First-principles data

compound	symmetry	theory	result
La4SnSiTe2	P2/m	r2SCAN+rVV10	mean Bader basin volume (La) 24.7 Å³; mean Bader basin volume (Sn) 43.7 Å³; mean Bader basin volume (Si) 38.9 Å³; mean Bader basin volume (Te) 44.1 Å³
NiCr2GeO6	No. 146	r2SCAN+U	mean Bader basin volume (Ni) 8.7 Å³; mean Bader basin volume (Cr) 7.7 Å³; mean Bader basin volume (Ge) 6.3 Å³; mean Bader basin volume (O) 11.1 Å³